a-InGaZnO4 (cooling rate 3 K/ps), O atom (neighbours Zn at 2.04 Å (which has 4 O), In at 2.15 Å (5 O), In at 2.18 Å (5 O), In at 2.18 Å (3 O); 2.98 Å from the defect) at an O vacancy holding one H (charge 0; as H on metal; the missing O was bonded to 3 In; nearest metals In at 2.1 Å, In at 2.1 Å, In at 2.2 Å, Zn at 2.9 Å and Ga at 3.5 Å) | HSE06 on r2SCAN geometries (remark: not checked against measurements; a learned potential made the glass; it may ionize in a larger cell; this form is never the stable one in HSE06) | ¹⁷O isotropic hfcc: -81.5 MHz | ¹⁷O hyperfine tensor eigenvalue closest to zero: -72.3 MHz | ¹⁷O hyperfine principal value (intermediate in magnitude): -73.3 MHz | largest-magnitude principal value of the ¹⁷O hyperfine tensor: -99.0 MHz